First-principles data

Within revPBE, Pb6Se5Te (space group P-6m2) is found to have an effective mass of electrons of 0.22 mₑ.
Within r²SCAN, WMoN2 (space group P-3m1) is found to have an electronic DOS in a window of about ±0.4 eV centered on the Fermi energy of 0.439 states/eV per atom.
Within B3LYP, trirutile TiLi2F6 (-0.5% axial strain in the [100] direction) is found to have a calculated band gap Eg of 6.8 eV.
GaSbTe3 (space group No. 160) was studied in r2SCAN+rVV10 (remark: doubtful: it includes the strain energy of another functional's geometry), where its E_form equals -0.2 eV per atom.
La2O3 (space group No. 191) (+1% isotropic strain within the (0001) plane) was studied in GGA-PBEsol, where its lowest q = 0 optical phonon frequency ν_opt (minus sign if imaginary) equals 69.36 cm^-1, its ε∞ (isotropic average) equals 3.707 and its direction-averaged n(0) equals 1.925. Measurements on unstrained La2O3 (P-3m1) find an electronic permittivity of 4 (refractive index squared). Measurements on unstrained La2O3 (phase not stated) find a refractive index of 1.88 (at 525 nm, approximate, for 500-550 nm).
NaKH2O2 (space group No. 6) was studied in PBE+D3, where its E_form equals -1.4 eV per atom.
Within GGA-PBEsol, NbHfN2 (space group No. 123) is found to have a cell volume per atom of 11 Å³ per atom.
TaCrMoC3 (space group P3m1) was studied in PW91, where its electronic DOS in a window of about ±0.2 eV centered on the Fermi energy equals 0.454 states/eV per atom, its near-EF spin polarization equals 1.47 % and its largest on-site spin moment equals 1.959 Bohr magnetons.